Simulation summary

Within r2SCAN, Hf4Zr3In (Immm) is found to have an avg. Bader charge (Hf) of 0.00 e, an avg. Bader charge (Zr) of 0.48 e and an avg. Bader charge (In) of -1.43 e.
Within r2SCAN, La3CmO7 (Cmcm) is found to have an avg. Bader charge (La) of 2.15 e, a mean net atomic charge of curium from Bader analysis of 2.36 e and an avg. Bader charge (O) of -1.26 e.
Zr₃Ru₄Al (R-3m) was studied in r2SCAN, where its avg. Bader charge (Zr) equals 1.57 e, its avg. Bader charge (Ru) equals -1.54 e and its avg. Bader charge (Al) equals 1.45 e.
Pd6CuAl (P4/mmm) was studied in r2SCAN, where its avg. Bader charge (Pd) equals -0.36 e, its avg. Bader charge (Cu) equals 0.30 e and its avg. Bader charge (Al) equals 1.83 e.
Ca₂Pt₃AuGa₄ (P-4m2) was studied in r2SCAN, where its avg. Bader charge (Ca) equals 1.47 e, its avg. Bader charge (Pt) equals -1.36 e, its avg. Bader charge (Au) equals -0.82 e and its avg. Bader charge (Ga) equals 0.49 e.
Within r2SCAN, TiPdPtIn (F-43m) is found to have an avg. Bader charge (Ti) of 1.56 e, an avg. Bader charge (Pd) of -0.76 e, an avg. Bader charge (Pt) of -1.41 e and an avg. Bader charge (In) of 0.61 e.
Within r2SCAN, BaAg2S2 (I4/mmm) is found to have an avg. Bader charge (Ag) of 0.32 e, an avg. Bader charge (Ba) of 1.49 e and an avg. Bader charge (S) of -1.07 e.
Within r2SCAN, VAl5 (P6322) is found to have an avg. Bader charge (V) of 0.26 e and an avg. Bader charge (Al) of -0.05 e.
Within r2SCAN, KNa₂ZnF₆ (P2₁/c) is found to have an avg. Bader charge (K) of 0.90 e, an avg. Bader charge (Na) of 0.91 e, an avg. Bader charge (Zn) of 1.73 e and an avg. Bader charge (F) of -0.74 e.
ZrCoNiIn (F-43m) was studied in r2SCAN, where its avg. Bader charge (Zr) equals 1.46 e, its avg. Bader charge (Co) equals -0.59 e, its avg. Bader charge (Ni) equals -0.82 e and its avg. Bader charge (In) equals -0.05 e.
Sr₂CdZnO₂Se₂ (P3m1) was studied in r2SCAN, where its avg. Bader charge (Sr) equals 1.58 e, its avg. Bader charge (Cd) equals 0.86 e, its avg. Bader charge (Zn) equals 0.93 e, its avg. Bader charge (O) equals -1.41 e and its avg. Bader charge (Se) equals -1.06 e.
Na₄CmO₄ (C2/m) was studied in r2SCAN, where its avg. Bader charge (Na) equals 0.85 e, its mean net atomic charge of curium from Bader analysis equals 2.17 e and its avg. Bader charge (O) equals -1.39 e.
BaAg₃Au₂ (P6/mmm) was studied in r2SCAN, where its avg. Bader charge (Ba) equals 1.34 e, its avg. Bader charge (Ag) equals -0.07 e and its avg. Bader charge (Au) equals -0.57 e.
Within r2SCAN, Ba₃Au₃O (C2/m) is found to have an avg. Bader charge (Ba) of 1.38 e, an avg. Bader charge (Au) of -0.91 e and an avg. Bader charge (O) of -1.41 e.
Within r2SCAN+rVV10, YAlSe₃ (Pm) is found to have an avg. Bader charge (Y) of 1.96 e, an avg. Bader charge (Al) of 2.22 e and an avg. Bader charge (Se) of -1.39 e.
Within r2SCAN, Li3ReH6 (Cmc21) is found to have an avg. Bader charge (Li) of 0.88 e, an avg. Bader charge (Re) of 0.56 e and an avg. Bader charge (H) of -0.53 e.
La₂Pt₃Zn₄Ga (P-4m2) was studied in r2SCAN, where its avg. Bader charge (La) equals 1.64 e, its avg. Bader charge (Pt) equals -1.33 e, its avg. Bader charge (Zn) equals 0.18 e and its avg. Bader charge (Ga) equals -0.02 e.
Mo₆O₁₁ (P-1) was studied in r2SCAN+U, where its avg. Bader charge (Mo) equals 2.22 e and its avg. Bader charge (O) equals -1.21 e.
Within r2SCAN+U, Li4FeW2SbO12 (P1) is found to have an avg. Bader charge (Li) of 0.90 e, an avg. Bader charge (Fe) of 1.98 e, an avg. Bader charge (W) of 3.24 e, an avg. Bader charge (Sb) of 3.14 e and an avg. Bader charge (O) of -1.27 e.
Within r2SCAN, ThCoBN (P4/nmm) is found to have an avg. Bader charge (Th) of 2.06 e, an avg. Bader charge (Co) of -0.26 e, an avg. Bader charge (B) of 0.22 e and an avg. Bader charge (N) of -2.02 e.
Within r2SCAN+rVV10, B8S16 (P21/c) is found to have an avg. Bader charge (B) of 1.76 e and an avg. Bader charge (S) of -0.88 e.
CaYPd2P2 (P-3m1) was studied in r2SCAN, where its avg. Bader charge (Ca) equals 1.45 e, its avg. Bader charge (Y) equals 1.86 e, its avg. Bader charge (Pd) equals -0.65 e and its avg. Bader charge (P) equals -1.00 e.
Within r2SCAN+rVV10, ZnAlSb2 (I-42d) is found to have an avg. Bader charge (Zn) of 0.27 e, an avg. Bader charge (Al) of 1.72 e and an avg. Bader charge (Sb) of -1.00 e.
Within r2SCAN+U, CrTi₂(PO₄)₃ (C2/c) is found to have an avg. Bader charge (Cr) of 1.59 e, an avg. Bader charge (Ti) of 2.34 e, an avg. Bader charge (P) of 3.91 e and an avg. Bader charge (O) of -1.50 e.
Within r2SCAN, CaSbF₅ (C2/c) is found to have an avg. Bader charge (Ca) of 1.71 e, an avg. Bader charge (Sb) of 2.29 e and an avg. Bader charge (F) of -0.80 e.
Cu₂InSnSe₄ (I-42m) was studied in r2SCAN+rVV10, where its avg. Bader charge (Cu) equals 0.42 e, its avg. Bader charge (In) equals 1.08 e, its avg. Bader charge (Sn) equals 1.00 e and its avg. Bader charge (Se) equals -0.73 e.
Sc₂CuGa₃ (Fmmm) was studied in r2SCAN, where its avg. Bader charge (Sc) equals 1.50 e, its avg. Bader charge (Cu) equals -0.74 e and its avg. Bader charge (Ga) equals -0.75 e.
Within r2SCAN, MgCu3 (Pm-3m) is found to have an avg. Bader charge (Mg) of 1.58 e and an avg. Bader charge (Cu) of -0.53 e.
Within r2SCAN, LaAgSn₂ (Cmcm) is found to have an avg. Bader charge (La) of 1.46 e, an avg. Bader charge (Ag) of -0.38 e and an avg. Bader charge (Sn) of -0.54 e.
Within r2SCAN, Zn₄MnSe₅ (P3m1) is found to have an avg. Bader charge (Zn) of 0.84 e, an avg. Bader charge (Mn) of 1.12 e and an avg. Bader charge (Se) of -0.90 e.
Sr4Ir3C5 (C2/m) was studied in r2SCAN, where its avg. Bader charge (Sr) equals 1.45 e, its avg. Bader charge (Ir) equals -0.45 e and its avg. Bader charge (C) equals -0.89 e.
Within r2SCAN, YPtB₄ (I4/mmm) is found to have an avg. Bader charge (Y) of 1.90 e, an avg. Bader charge (Pt) of -0.78 e and an avg. Bader charge (B) of -0.28 e.